Simulation summary

## bare TiN(100), reaction [CH3S]* + Ru(tmm)(CO)3 → [CH3S]Ru(tmm)(CO)2* + CO (Ru(tmm)(CO)3 = tricarbonyl(trimethylenemethane)ruthenium) at a full inhibitor layer of methanethiol (bound by MeSH → CH3S* + ½ H2; 6.2 per nm²), less one molecule per cell,, 1.78 nm² cell
r²SCAN+rVV10 results
remark: an unconfirmed saddle
d(Ru–S) of the reacting pair at the TS: 3.20 Å
d(Ru–C) of the reacting pair at the TS: 2.71 Å

## a-Ta2O5 slab with 4.7 surface OH per nm², reaction [C4H9S]* + Ru(tmm)(CO)3 → [C4H9S]Ru(tmm)(CO)2* + CO (Ru(tmm)(CO)3 = tricarbonyl(trimethylenemethane)ruthenium) at a full inhibitor layer of butanethiol (bound by BuSH + OH* → C4H9S* + H2O; 3.1 per nm²), A = 1.27 nm² per cell
r²SCAN+rVV10 results
remark: an unconfirmed saddle; one patch of a glass that a learned potential made; the slab has a lower form
d(Ru–S) of the reacting pair at the TS: 3.32 Å
d(Ru–C) of the reacting pair at the TS: 2.92 Å